Computed values

formula; system; functional; remark; result
[Ga(CH3N5)2(OH)2(H2O)2]⁺ in aqueous solution; "octahedral, singlet, ligand bound by 2 ring N, protonated at ring N ×2; ligand, in any protonation state: 5-aminotetrazolate"; B3LYP-D4/C-PCM with 12 explicit outer waters; a structure keeps a stray imaginary mode; "mean bond length from Ga to the ligand's ring N 2.095 Å; mean bond length from Ga to hydroxide 1.918 Å; mean bond length from Ga to water 2.107 Å; number of hydrogen bonds donated to the outer waters 9; number of hydrogen bonds accepted from the outer waters 4"
[Ga(C2H3N3)2(H2O)4]3+ cation in aqueous media; "octahedral, singlet, ligand bound by 2 ring N, protonated at ring N ×2; ligand, in any protonation state: 1,2,4-triazole"; B3LYP-D4/C-PCM with 12 explicit outer waters; a structure keeps a stray imaginary mode; "mean bond length from Ga to the ligand's ring N 2.047 Å; mean bond length from Ga to water 2.009 Å; number of hydrogen bonds donated to the outer waters 7; number of hydrogen bonds accepted from the outer waters 2"
[Ga(C2H3N3)(H2O)5]3+ cation in aqueous media; "octahedral, singlet, ligand bound by 1 ring N, protonated at ring N; ligand, in any protonation state: 1,2,3-triazole"; B3LYP-D4/C-PCM with 12 explicit outer waters; -; "mean bond length from Ga to the ligand's ring N 2.046 Å; mean bond length from Ga to water 2.007 Å; number of hydrogen bonds donated to the outer waters 10; number of hydrogen bonds accepted from the outer waters 0.00"